Computed values

Within vdW-DF-cx, the (100) surface of Hg3STe2 (space group Imm2) (8.9 Å film) is found to have a theoretical E_g (direct) of 0.740 eV. Lu4Hf3O12 (100) (space group #2) (12.0 Å film) was studied in hybrid DFT (HSE06), where its theoretical E_g (direct) equals 5.067 eV. YInO3 (space group Pnma) was studied in DFT (r2SCAN), where its theoretical E_g (direct) equals 3.430 eV. An atomically thin sheet of Sb2STe2 (space group #10) (1 layer) was studied in r²SCAN+D3(BJ), where its theoretical E_g (direct) equals 0.892 eV. SrO3 (010) (space group #41) (12.9 Å film) was studied in DFT-PBEsol, where its theoretical E_g (direct) equals 2.315 eV. Within hybrid DFT (HSE06), the (10-10) surface of Pb3SnS4 (space group R-3m) (6.0 Å film) (remark: doubtful) is found to have a theoretical E_g (direct) of 0.529 eV. The (100) surface of Ga5P3Sb2 (space group Imm2) (8.1 Å film) was studied in hybrid DFT (HSE06), where its theoretical E_g (direct) equals 1.605 eV. Be3ZnCd2Se3Te3 (space group P31m) was studied in revTPSS, where its theoretical E_g (direct) equals 1.590 eV. CsTlTeSe2 (010) (space group #12) (10.7 Å film) was studied in hybrid DFT (HSE06), where its theoretical E_g (direct) equals 1.606 eV. SrMgZn2Ge2 (11-20) (space group #164) (8.6 Å film) was studied in hybrid DFT (HSE06), where its theoretical E_g (direct) equals 0.503 eV. Within r²SCAN+D3(BJ)-ATM, CaHfO3 (11-20) (space group #148) (5.5 Å film) is found to have a theoretical E_g (direct) of 4.288 eV. Within HISS, the (110) surface of RbCdGeAs2 (space group P-1) (12.5 Å film) is found to have a theoretical E_g (direct) of 1.741 eV. In2TeS4 (100) (space group #87) (7.3 Å film) was studied in hybrid DFT (HSE06), where its theoretical E_g (direct) equals 2.757 eV. The (11-20) surface of Pb3SnS3Se (space group R3m) (6.3 Å film) was studied in hybrid DFT (HSE06) (remark: doubtful: the cell's symmetry or starting geometry may have kept it from a lower structure), where its theoretical E_g (direct) equals 1.167 eV. trirutile MgBi2O6 (001) (14.7 Å film) was studied in PBEsol+D3(BJ) (remark: doubtful: the gap is so narrow that the bands may be crossed or inverted), where its theoretical E_g (direct) equals 0.194 eV. Experimentally, bulk MgBi2O6 (P42/mnm) has an optical gap of 1.8 eV (diffuse reflectance). InGa2Al2P5 (010) (space group #8) (5.9 Å film) was studied in hybrid DFT (HSE06), where its theoretical E_g (direct) equals 1.441 eV.